Calculations on MgCd6SeTe6 (space group R3m) with PBEsol yield a bulk modulus of 41 GPa.
With PBEsol, we obtain for Co<sub>5</sub>Ag<sub>3</sub> (space group Cmmm, #65) a bulk modulus of 178 GPa.
With rVV10, we obtain for ZrTa<sub>2</sub>MoS<sub>8</sub> (space group Pmm2, #25) a bulk modulus of 51 GPa.
With MACE-MPA-0 (machine-learned potential), we obtain for Y8TeSeS8 (space group P-1) a bulk modulus of 56 GPa.